| Formula | System | Method | Remark | Stable charge with the Fermi level at the VBM of 4H-SiC [e] | Stable charge with the Fermi level at the CBM of 4H-SiC [e] |
|---|---|---|---|---|---|
| interstitial C near the interface of nitrided SiO2 on the polar faces of 4H-SiC | 1.2 Å into the amorphous SiO2 from interface 1, the Si face, (0001), of 4H-SiC against nitrided SiO2, bonded to 1 C + 1 H at charge +2, bonded to 1 C + 1 H + 2 Si at charge -2 | TASK | one site in one model; shallow levels aren't counted; the defect moves or rebonds away from this site | 2 | -2 |